Simulation summary

HSEsol+SOC run on Bi-IV [Cmce], -0.75% biaxial strain in the (010) plane finished: computed band gap = 0.00 eV [expt.: Bi (phase not stated): band gap 0.8 eV (monolayer, planar honeycomb bonded to SiC(0001), topologically nontrivial gap)]
DFT-PBEsol run on CaAu4In2 [I4/mmm, no. 139], -1% isotropic strain within the (100) plane finished: density of states within about 0.2 eV of the Fermi level = 0.298 states/eV per atom, energy relative to the unstrained cell = 1.708 meV/atom, mean in-plane stress, positive in tension = -1.356 GPa
DFT-PBEsol run on In5AlSb6 [C222, no. 21] finished: energy of formation = -0.08 eV per atom
DD-RSH-CAM run on HfGa2F8 [C2/m, no. 12] finished: computed band gap = 7.69 eV
DFT-PBEsol run on Fe2Al3 [P-3m1, no. 164] (remark: not the ground state; without LO-TO splitting) finished: top optical phonon = 406 cm⁻¹
DFT-r2SCAN run on CrCu5 [C2/m, no. 12] finished: density of states within about 0.4 eV of the Fermi level = 0.382 states/eV per atom, largest spin moment on one atom = 3.613 μB
DFT-r2SCAN run on K2TlBr3 [Immm, no. 71] (remark: without LO-TO splitting) finished: top optical phonon = 123 cm⁻¹
DFT-r2SCAN run on HfZr2CoNi2Al3 [Amm2, no. 38], +2% isotropic strain within the (001) plane finished: volume = 16.0 Å³ per atom